{"compound": "an O vacancy holding one H in amorphous In-Ga-Zn oxide (In:Ga:Zn = 1:3:2)", "system": "charge 0, with H bonded to Ga at 1.55 Å, and 2.58 Å from the nearest O", "method": "DFT (r2SCAN)", "remark": "a learned potential made the glass", "Bader charge of H [e]": -0.38}
{"compound": "an O vacancy holding one H in amorphous In-Ga-Zn oxide (In:Ga:Zn = 2:1:1)", "system": "charge 0, with H bonded to In at 2.02 Å, Zn at 2.02 Å, In at 2.09 Å, and 2.43 Å from the nearest O", "method": "DFT (r2SCAN)", "remark": "a learned potential made the glass", "Bader charge of H [e]": -0.46}
{"compound": "interstitial H in amorphous InGaZnO4 of low density (5.24 g/cm³)", "system": "charge 0, with H bonded to In at 2.29 Å, and 2.36 Å from the nearest O", "method": "DFT (r2SCAN)", "remark": "a learned potential made the glass", "Bader charge of H [e]": -0.04}
{"compound": "TiAl", "space_group": "P4/mmm", "system": "H trapped at a vacancy of Ti, H next to 3 Ti and 2 Al", "method": "DFT (r2SCAN)", "remark": "run without spin, though r2SCAN would give the crystal moments", "Bader charge on H [e]": -0.97, "H Bader volume [Å^3]": 7.7}
{"compound": "Ru", "space_group": "P63/mmc", "system": "hydrogen interstitial (H_i), ground-state configuration, H adjacent to 6 Ru", "method": "DFT (r2SCAN)", "Bader charge on H [e]": -0.20, "H Bader volume [Å^3]": 2.4}
{"compound": "an O vacancy holding one H in amorphous In-Ga-Zn oxide (In:Ga:Zn = 10:1:1)", "system": "charge 0, with H bonded to In at 1.87 Å, In at 2.14 Å, and 2.56 Å from the nearest O", "method": "DFT (r2SCAN)", "remark": "a learned potential made the glass", "Bader charge of H [e]": -0.43}
{"compound": "one additional H atom incorporated in an amorphous Pd80Si20 matrix", "system": "single cell, highest saddle point on the lowest-barrier percolation path, Pd neighbors at 1.74, 1.75 and 1.82 Å", "method": "DFT (r2SCAN)", "remark": "a learned potential made the glass", "Bader charge on H [e]": -0.08, "approximate partial volume of H [Å^3]": 4.0, "largest displacement of any host atom (here Pd) [Å]": 0.16}
{"compound": "hydrogen interstitial defect in a-Ga-Zn-O, Ga/Zn = 1/2", "system": "charge state 0, H bonded to two Zn atoms (1.68 and 1.85 Å), closest O 2.51 Å away from H", "method": "DFT (r2SCAN)", "remark": "a learned potential made the glass", "Bader charge of H [e]": -0.21}